formula; space group; system; method; computed widest gap near the Fermi level [eV]; computed gap between filled and empty levels [eV]; expt.
rock-salt ZnO; Fm-3m; neutral Li interstitial, 32-atom cell; mBJ; 2.710; 0.000; undoped ZnO (P63mc): band gap = 3.4 eV (298 K)